Calculated properties

* 2H-WS2 (P63/mmc) with Cl on 2.08% of the S sites (7.7×10²⁰ cm⁻³), bulk layered crystal, periodic array of neutral dopants, at the undoped r2SCAN+rVV10 lattice, no spin-orbit coupling: TASK on r²SCAN+rVV10 geometries (remark: not checked against measurements; its carriers are neither clearly free nor bound; the conduction band edge is ill-defined) shift on doping of the fourth-lowest level into which the conduction band edge splits (majority spin) -0.009 eV, spectral weight of the fourth-lowest level into which the conduction band edge splits (majority spin) 21 %, shift on doping of the fifth-lowest level into which the conduction band edge splits (majority spin) 0.032 eV, spectral weight of the fifth-lowest level into which the conduction band edge splits (majority spin) 13 %
* 3.0×10²¹ cm⁻³ Al-doped SiC (polytype 4H, P63mc, C-site dopant fraction 6.25%), r2SCAN cell dimensions of the dopant-free crystal, periodic neutral dopants, h site 4-fold coordinated by Si, local point group 3m, spin-orbit effects excluded: r²SCAN (remark: not checked against measurements; another form is close in energy, and other methods may prefer it; the conduction band edge is ill-defined) shift on doping of the fourth-lowest level into which the conduction band edge splits (majority spin) 0.015 eV, spectral weight of the fourth-lowest level into which the conduction band edge splits (majority spin) 11 %, shift on doping of the fifth-lowest level into which the conduction band edge splits (majority spin) 0.210 eV, spectral weight of the fifth-lowest level into which the conduction band edge splits (majority spin) 9.0 %, shift on doping of the sixth-lowest level into which the conduction band edge splits (majority spin) 0.389 eV, spectral weight of the sixth-lowest level into which the conduction band edge splits (majority spin) 29 %